Computed values

Formula & Symmetry & System & Method & Result \\
\hline
Y2RhNi & P4/mmm & - & HSE06 hybrid DFT & enthalpy of formation -0.7 eV per atom \\
Ba$_{2}$HfS$_{4}$ & I4/mmm & -2.25% biaxial strain in (001), no Poisson relaxation & r2SCAN meta-GGA & mean nearest-neighbour distance 2.647 Å; shortest center-to-vertex distance in the Ba coordination polyhedron 3.066 Å; longest center-to-vertex distance in the Ba coordination polyhedron 3.433 Å \\
AlNb$_{6}$V & Pm$\bar{3}$ & - & DFT (PBEsol) & volume 17 Å3/atom \\
Rh2IrAl3 & P4/mmm & - & HSE06 hybrid DFT & electronic density of states near the Fermi level (within about 0.2 eV) 0.163 states/eV per atom \\